At the r²SCAN+rVV10 level, a reconstructed alpha-cristobalite SiO2(101) slab with NH2, 0.6 HF per nm² adsorbed (lateral cell area of 1.63 nm²) (remark: from a provisional projection; the surface is metastable, as it has a lower form) shows a mean F-Si ICOHP (added F bonded to 1 Si) of -8.84 eV and a mean F-Si bond order ICOBI (added F bonded to 1 Si) of 0.65.